HSE06 on r²SCAN geometries run on amorphous phase of InGaZnO4 (3 K/ps quench), O atom (bonded to 1 In, 1 Ga and 2 Zn at 1.86 to 2.17 Å) (the lower in coupling of 2 such), defect-free quenched configuration #1 (remark: such values missed their lab check; a learned potential made the glass) finished: quadrupole coupling C_Q of ¹⁷O = 2.45 MHz
transition-state theory on r²SCAN+rVV10 run on a-SiO2 with a surface OH coverage of 4.1 per nm², reaction O-H* + HfCl4 → O-HfCl3* + HCl at a full inhibitor layer of dichlorodimethylsilane (bound by SiMe2Cl2 + H* → SiC2H6Cl* + HCl; 2.8 per nm²), less one molecule per cell,, in-plane cell area 1.45 nm², pressure of the gas 10 Pa (remark: not checked against measurements; one patch of a glass that a learned potential made; the slab has a lower form; with estimated vibrations) finished: log10 of the net rate per site in s⁻¹, ignoring competing reactions (150 °C) = 2.0, log10 of the net rate per site in s⁻¹, ignoring competing reactions (250 °C) = 1.5, log10 of the net rate per site in s⁻¹, ignoring competing reactions (350 °C) = 1.2